Calculated properties

Compound; Space group; Theory; Debye temperature from elastic constants [K]
MgCa4S5; Immm, no. 71; GGA-PBEsol; 472.8